Simulation summary

r²SCAN ΔSCF predicts that Ca on Al's site next to a vacancy of O in α-Al2O3 (R-3c) (charge -1, atom: Al with 5 O at 1.85 to 2.02 Å, 1.8 Å from the defect) (remark: such values missed their lab check, which had only other elements) has a binding-energy shift of the Al 2p photoemission peak from its position in the defect-free material of -1.32 eV, an Al 2p BE shift due to initial-state effects, relative to the perfect lattice of -0.68 eV and a final-state term of the Al 2p CLS (referenced to the defect-free bulk) of -0.64 eV.